compound; symmetry; functional; remark; formation energy from the elements [eV/atom]
Ga6Al2Se5S3; P3m1; PET-MAD-S 1.6+D3(BJ) (machine-learned potential); -; -0.78
HfTiS2Se2; Cm; SCAN+rVV10; doubtful: it includes the strain energy of another functional's geometry; -1.51